## the reaction Ru(cod)(CO)3* → Ru(CO)3* + cod* on Ru(0001) precovered with 7.5 CO per nm², 1.59 nm² cell, cod: 1,5-cyclooctadiene
harmonic transition-state theory on RPBE//rev-vdW-DF2 results
remark: a ligand is bound by another atom than usual; only an estimate, as no saddle converged; may be too fast, as any rise to the separated fragments isn't counted; the reactant is unbound in this method, so this means little
log10 of the forward rate coefficient in s⁻¹ at 200 °C: -17.8
log10 of the forward rate coefficient in s⁻¹ at 300 °C: -12.4
log10 of the forward rate coefficient in s⁻¹ at 400 °C: -8.6

## the reaction Ni(EtCp)2* + H* → Ni(EtCp)* + EtCpH* on Ni/Si-terminated NiSi(010) (axes b < a < c), EtCpH: 1-ethylcyclopentadiene
harmonic transition-state theory on r2SCAN+rVV10//rev-vdW-DF2 results
remark: the same calculation in rev-vdW-DF2 missed its lab check on barriers; the path may rise further; only an estimate, as no saddle converged
log10(k_f/s⁻¹) at 200 °C, per site at unit coverages: -0.4
log10(k_f/s⁻¹) at 300 °C, per site at unit coverages: 2.1
log10(k_f/s⁻¹) at 400 °C, per site at unit coverages: 3.9
log10 of the reverse reaction rate per site in s⁻¹ at unit coverages and 300 °C: -20.7

## AlH3Cl* → AlH2Cl* + H* over the clean Al-terminated D023-ZrAl3(110) surface
harmonic transition-state theory on RPBE//rev-vdW-DF2 results
log10 of the forward rate coefficient in s⁻¹ at 200 °C: 13.0
log10 of the forward rate coefficient in s⁻¹ at 300 °C: 13.1
log10 of the forward rate coefficient in s⁻¹ at 400 °C: 13.1
log10 of the reverse reaction rate per site in s⁻¹ at unit coverages and 300 °C: 9.1

## reaction MoCp(CO)2(NO)* → MoCp(CO)(NO)* + CO* on Mo(321) precovered with 10.8 NH per nm², slab cell with a surface area of 1.67 nm²
harmonic transition-state theory on optB88-vdW//rev-vdW-DF2 results
remark: the same calculation in rev-vdW-DF2 missed its lab check on clean surfaces' barriers; the surface itself rearranges; an adsorbed state may be short-lived; it may split as it lands; the saddle has no imaginary mode on a rigid slab; an earlier saddle may be higher; may be too fast, as any rise to the separated fragments isn't counted
log10 of the forward rate coefficient in s⁻¹ at 200 °C: 7.9
log10 of the forward rate coefficient in s⁻¹ at 300 °C: 8.3
log10 of the forward rate coefficient in s⁻¹ at 400 °C: 8.6

## reaction Sc(acac)3* → Sc(acac)2* + acac* on Al/Sc-terminated Al3Sc(111) precovered with 3.4 C2H5 per nm², 2.03 nm² cell, acac: acetylacetonate
harmonic transition-state theory on r2SCAN+rVV10//rev-vdW-DF2 results
remark: the same calculation in rev-vdW-DF2 missed its lab check on clean surfaces' barriers; the layer rearranges into a higher form than its reference, and a lower one may exist; DFT didn't follow the whole path; may be too fast, as any rise to the separated fragments isn't counted
log10 of the forward rate coefficient in s⁻¹ at 200 °C: 4.1
log10 of the forward rate coefficient in s⁻¹ at 300 °C: 5.8
log10 of the forward rate coefficient in s⁻¹ at 400 °C: 6.9

## HCOOH* dissociation to CHOH* + O* at the (111) surface of platinum
harmonic transition-state theory on optB88-vdW//rev-vdW-DF2 results
remark: the same calculation in rev-vdW-DF2 missed its lab check on barriers
log10 of the forward rate coefficient in s⁻¹ at 200 °C: -4.1
log10 of the forward rate coefficient in s⁻¹ at 300 °C: -1.4
log10 of the forward rate coefficient in s⁻¹ at 400 °C: 0.6
log10 of the reverse reaction rate per site in s⁻¹ at unit coverages and 300 °C: 6.6
log10 of the probability of reaction per surface impingement from the gas at 300 °C: -12.4

## step HCOOH* → HCO* + OH* on the (211) surface of iridium precovered with 1.6 (Cp) per nm², slab cell with a surface area of 1.82 nm²
harmonic transition-state theory on r2SCAN+rVV10//rev-vdW-DF2 results
remark: the same calculation in rev-vdW-DF2 missed its lab check on clean surfaces' barriers
log10 of the forward rate coefficient in s⁻¹ at 200 °C: 7.8
log10 of the forward rate coefficient in s⁻¹ at 300 °C: 8.5
log10 of the forward rate coefficient in s⁻¹ at 400 °C: 9.0
log10 of the reverse reaction rate per site in s⁻¹ at unit coverages and 300 °C: 0.4

## the reaction Si3H8* → SiH3SiHSiH3* + H* on Si-terminated tetragonal MoSi2(112) precovered with 4.0 N(CH3)2 per nm², 1.24 nm² cell
harmonic transition-state theory on rev-vdW-DF2 results
remark: this method missed its lab check on clean surfaces' barriers
log10 of the forward rate coefficient in s⁻¹ at 200 °C: -0.3
log10 of the forward rate coefficient in s⁻¹ at 300 °C: 1.7
log10 of the forward rate coefficient in s⁻¹ at 400 °C: 3.1
log10 of the reverse reaction rate per site in s⁻¹ at unit coverages and 300 °C: 3.2
log10 of the unblocked reaction probability per gas-surface encounter at 300 °C (no blocking by the layer): -11.6

## the reaction Ta(CH3O)3(NH2)* → Ta(CH3O)2(NH2)* + CH3O* on N-terminated ε-TaN(10-11)
harmonic transition-state theory on optB88-vdW//rev-vdW-DF2 results
remark: the same calculation in rev-vdW-DF2 missed its lab check on barriers
log10 of the forward rate coefficient in s⁻¹ at 200 °C: 5.6
log10 of the forward rate coefficient in s⁻¹ at 300 °C: 7.0
log10 of the forward rate coefficient in s⁻¹ at 400 °C: 8.0
log10 of the reverse reaction rate per site in s⁻¹ at unit coverages and 300 °C: 5.0

## the reaction PF2* → PF* + F* on Co/Si-terminated CoSi2(110)
harmonic transition-state theory on rev-vdW-DF2 results
remark: this method missed its lab check on barriers
log10 of the forward rate coefficient in s⁻¹ at 200 °C: 7.2
log10 of the forward rate coefficient in s⁻¹ at 300 °C: 8.3
log10 of the forward rate coefficient in s⁻¹ at 400 °C: 9.0
log10 of the reverse reaction rate per site in s⁻¹ at unit coverages and 300 °C: 2.3

## the reaction (Cp)* → cyclo[CCHCHCHCH]* + H* on Al-terminated RuAl(100) precovered with 3.7 I per nm², 1.07 nm² cell
harmonic transition-state theory on RPBE//rev-vdW-DF2 results
log10 of the forward rate coefficient in s⁻¹ at 200 °C: -8.4
log10 of the forward rate coefficient in s⁻¹ at 300 °C: -4.7
log10 of the forward rate coefficient in s⁻¹ at 400 °C: -2.0
log10 of the reverse reaction rate per site in s⁻¹ at unit coverages and 300 °C: 0.9

## reaction RhCp(CO)2* + O* → Rh(cyclo[CCHCHCHCH])(CO)2* + OH* on Rh(211) precovered with 7.9 O per nm², slab cell with a surface area of 1.78 nm²
harmonic transition-state theory on optB88-vdW//rev-vdW-DF2 results
remark: the same calculation in rev-vdW-DF2 missed its lab check on clean surfaces' barriers; the layer rearranges into a higher form than its reference, and a lower one may exist; an adsorbate's ring lies on the surface, and has nearly left its metal; the barrier may be too high, as the path starts above the reactants' lowest state; may be too fast, as any rise to the separated fragments isn't counted
log10(k_f/s⁻¹) at 200 °C, per site at unit coverages: -3.3
log10(k_f/s⁻¹) at 300 °C, per site at unit coverages: -0.4
log10(k_f/s⁻¹) at 400 °C, per site at unit coverages: 1.7

## reaction Ni(CH3CH(CH2)CH3)Cl* → Ni(CH3C(CH2)CH3)Cl* + H* on Al-terminated Ni2Al3(10-11)
harmonic transition-state theory on r2SCAN+rVV10//rev-vdW-DF2 results
remark: the same calculation in rev-vdW-DF2 missed its lab check on barriers; the barrier may be too low, as DFT didn't follow the whole path
log10 of the forward rate coefficient in s⁻¹ at 200 °C: 10.8
log10 of the forward rate coefficient in s⁻¹ at 300 °C: 11.1
log10 of the forward rate coefficient in s⁻¹ at 400 °C: 11.3
log10 of the reverse reaction rate per site in s⁻¹ at unit coverages and 300 °C: 9.1

## elementary step Al(N(CH3)2)3* → Al(N(CH3)2)2* + N(CH3)2* on a CO-precovered (8.5 nm⁻²) Al/Ni-terminated NiAl(110) slab, slab cell with a surface area of 1.64 nm²
harmonic transition-state theory on r2SCAN+rVV10//rev-vdW-DF2 results
remark: the same calculation in rev-vdW-DF2 missed its lab check on clean surfaces' barriers; the surface itself rearranges; may be too fast, as any rise to the separated fragments isn't counted
log10 of the forward rate coefficient in s⁻¹ at 200 °C: -1.1
log10 of the forward rate coefficient in s⁻¹ at 300 °C: 0.9
log10 of the forward rate coefficient in s⁻¹ at 400 °C: 2.2

## dissociation of adsorbed CNH into adsorbed NH and adsorbed carbon on the Si-terminated HfSi(210) surface (axis setting b < c < a)
harmonic transition-state theory on rev-vdW-DF2 results
remark: this method missed its lab check on barriers; the surface itself rearranges; a much lower path may exist
log10 of the forward rate coefficient in s⁻¹ at 200 °C: 0.2
log10 of the forward rate coefficient in s⁻¹ at 300 °C: 2.4
log10 of the forward rate coefficient in s⁻¹ at 400 °C: 4.0
log10 of the reverse reaction rate per site in s⁻¹ at unit coverages and 300 °C: -3.3

## reaction SiH3CH3* → CH3* + SiH3* on Si-terminated tetragonal WSi2(112) precovered with 6.4 Br per nm², slab cell with a surface area of 1.24 nm²
harmonic transition-state theory on RPBE//rev-vdW-DF2 results
remark: the surface itself rearranges; the layer has a lower arrangement that the search missed; the layer rearranges into a higher form than its reference, and a lower one may exist; only an estimate, as no saddle converged; the reactant is unbound in this method, so this means little
log10 of the forward rate coefficient in s⁻¹ at 200 °C: -27.4
log10 of the forward rate coefficient in s⁻¹ at 300 °C: -20.9
log10 of the forward rate coefficient in s⁻¹ at 400 °C: -16.4

## the reaction CH3C(CH)N* → CH2C(CH)N* + H* on Al/Cu-terminated θ-CuAl2(101)
harmonic transition-state theory on r2SCAN+rVV10//rev-vdW-DF2 results
remark: the same calculation in rev-vdW-DF2 missed its lab check on barriers; the surface itself rearranges
log10 of the forward rate coefficient in s⁻¹ at 200 °C: -0.1
log10 of the forward rate coefficient in s⁻¹ at 300 °C: 2.1
log10 of the forward rate coefficient in s⁻¹ at 400 °C: 3.6
log10 of the reverse reaction rate per site in s⁻¹ at unit coverages and 300 °C: 3.3

## reaction ZrCp2Cl2* → Zr(cyclo[CCHCHCHCH])CpCl2* + H* on Si-terminated ZrSi2(021) (axes c < a < b)
harmonic transition-state theory on r2SCAN+rVV10//rev-vdW-DF2 results
remark: the same calculation in rev-vdW-DF2 missed its lab check on barriers; the barrier may be far too high, as the path may not begin at the reactant's lowest pose
log10 of the forward rate coefficient in s⁻¹ at 200 °C: 1.7
log10 of the forward rate coefficient in s⁻¹ at 300 °C: 3.6
log10 of the forward rate coefficient in s⁻¹ at 400 °C: 4.9
log10 of the reverse reaction rate per site in s⁻¹ at unit coverages and 300 °C: -6.6
log10 of the probability of reaction per surface impingement from the gas at 300 °C: -5.4

## reaction Al(CH3CH(CH2)CH3)3Cl* + Cu* → Al(CH3CH(CH2)CH3)2Cl* + Cu(CH3CH(CH2)CH3)* on Al/Cu-terminated η2-CuAl(001) (axes b < c < a)
harmonic transition-state theory on optB88-vdW//rev-vdW-DF2 results
remark: the same calculation in rev-vdW-DF2 missed its lab check on barriers; only an estimate, as no saddle converged
log10(k_f/s⁻¹) at 200 °C, per site at unit coverages: 5.7
log10(k_f/s⁻¹) at 300 °C, per site at unit coverages: 7.0
log10(k_f/s⁻¹) at 400 °C, per site at unit coverages: 8.0
log10 of the reverse reaction rate per site in s⁻¹ at unit coverages and 300 °C: -0.3

## CH3I(ads) → CH3(ads) + I(ads) on C54-TiSi2(131) (Si/Ti termination, a < b < c)
harmonic transition-state theory on r2SCAN+rVV10//rev-vdW-DF2 results
remark: the same calculation in rev-vdW-DF2 missed its lab check on barriers
log10 of the forward rate coefficient in s⁻¹ at 200 °C: 7.9
log10 of the forward rate coefficient in s⁻¹ at 300 °C: 8.7
log10 of the forward rate coefficient in s⁻¹ at 400 °C: 9.2
log10 of the reverse reaction rate per site in s⁻¹ at unit coverages and 300 °C: -5.1
log10 of the probability of reaction per surface impingement from the gas at 300 °C: 0.0

## reaction SiHCl3* → SiCl3* + H* on Si-terminated PtSi(011) (axes b < a < c) precovered with 3.8 CH2CHCH2 per nm², slab cell with a surface area of 1.58 nm²
harmonic transition-state theory on r2SCAN+rVV10//rev-vdW-DF2 results
remark: the same calculation in rev-vdW-DF2 missed its lab check on clean surfaces' barriers; the barrier may be too high, as the path starts above the reactants' lowest state; may be too fast, as any rise to the separated fragments isn't counted
log10 of the forward rate coefficient in s⁻¹ at 200 °C: 1.3
log10 of the forward rate coefficient in s⁻¹ at 300 °C: 3.2
log10 of the forward rate coefficient in s⁻¹ at 400 °C: 4.5
log10 of the unblocked reaction probability per gas-surface encounter at 300 °C (no blocking by the layer): -9.2

## SiHCl3(ads) → SiHCl2(ads) + Cl(ads) over Cl-precovered (7.2 per nm²) Ru/Si-terminated RuSi(110) of the CsCl type, slab cell with a surface area of 0.97 nm²
harmonic transition-state theory on RPBE//rev-vdW-DF2 results
remark: the surface itself rearranges; the layer rearranges into a higher form than its reference, and a lower one may exist; DFT didn't follow the whole path; the reactant is unbound in this method, so this means little
log10 of the forward rate coefficient in s⁻¹ at 200 °C: -17.6
log10 of the forward rate coefficient in s⁻¹ at 300 °C: -12.5
log10 of the forward rate coefficient in s⁻¹ at 400 °C: -9.0